DFT results

Ba3WN4 (space group Pbca) by r²SCAN => C44 14.9 GPa, C55 28.2 GPa, C66 14.4 GPa
V2Mn3Ru3 (space group R3m) by r²SCAN => V 3d PDOS per atom integrated over occupied states 3.8, V 3d-band center vs. EF (occupied states) -2.50 eV, Mn 3d PDOS per atom integrated over occupied states 5.6, Mn 3d-band center vs. EF (occupied states) -3.16 eV, Ru 4d PDOS per atom integrated over occupied states 7.4, Ru 4d-band center vs. EF (occupied states) -3.00 eV
IrPd3Ge2 (space group Ibam) by r²SCAN => N(EF) with SOC 0.37 per eV per atom
La6RhAu3 (space group P21/c) by r²SCAN => formation energy from the elements -0.67 eV atom⁻¹
Ta2FeNi (space group Amm2) by r²SCAN => DOS(EF) 0.33 per eV per atom
PuAl2 (space group Fd-3m) by r²SCAN => Pu 6d PDOS per atom integrated over occupied states 2.5, Pu 6d-band center vs. EF (occupied states) -2.47 eV, Pu 5f PDOS per atom integrated over occupied states 5.4, Pu 5f-band center vs. EF (occupied states) -0.88 eV, Al 3p PDOS per atom integrated over occupied states 1.9, Al 3p-band center vs. EF (occupied states) -3.01 eV
MnInF4 (space group P-1) by r2SCAN+U => mean Mn Bader volume 10.0 Å³, mean In Bader volume 15.8 Å³, mean F Bader volume 12.6 Å³
NiAu5Ga4 (space group C2/m) by r²SCAN => unscreened Drude plasma energy 5.35 eV, minimum unscreened plasma energy over polarizations 4.85 eV, lowest plasmon excitation energy 10.59 eV, −ε1/ε2 at 633 nm 0.60, αs (opaque sample) 30 %, visible transmittance T_vis at a film thickness of 10 nm 23 %
NiAs2O6 (space group P-31m) by r2SCAN+U => splitting between the top valence band and the next same-spin band 0.04 eV
C12H8AgF6N6P (space group P-1) by r2SCAN+rVV10 => shear modulus G 7.3 GPa, elastic modulus 19.1 GPa, transverse contraction ratio 0.31, D_calc 2.23 g/cm³, hydrostatic bulk modulus 15.5 GPa, universal anisotropy 6.5
C8H14O6 (space group P2_1) by r2SCAN+rVV10 => minimum hydrogen–oxygen bond distance d_min 0.97 Å, minimum carbon–hydrogen bond distance d_min 1.09 Å, minimum carbon–oxygen bond distance d_min 1.39 Å
V2(OH)2BrCl (space group P3m1) by r2SCAN+U+rVV10 => valence-band hole effective mass within the ab plane 16 m_0
CrPu(BO3)2 (space group R-3) by r2SCAN+U => splitting between the top valence band and the next same-spin band 0.27 eV
La3Cu2Sn4 (space group C2/m) by r²SCAN => La 5d PDOS per atom integrated over occupied states 2.1, La 5d-band center vs. EF (occupied states) -2.01 eV, La 4f PDOS per atom integrated over occupied states 0.1, La 4f-band center vs. EF (occupied states) -1.63 eV, Cu 3d PDOS per atom integrated over occupied states 9.7, Cu 3d-band center vs. EF (occupied states) -3.20 eV
TlAuPuSe3 (space group Cmcm) by r2SCAN+rVV10 => density of states effective mass for electrons 6.3 m_0, CB effective density of states at room temperature 3.9e+20 cm⁻³, energy offset of the next same-spin conduction band 0.00 eV, energy separation to the opposite-spin conduction band minimum 1.32 eV, effective mass of holes 1.5 m_0, hole DOS mass mdh 1.4 m_0
Sc4SnO (space group C2/c) by r²SCAN => minimum scandium–oxygen bond distance d_min 2.21 Å, minimum scandium–tin bond distance d_min 3.00 Å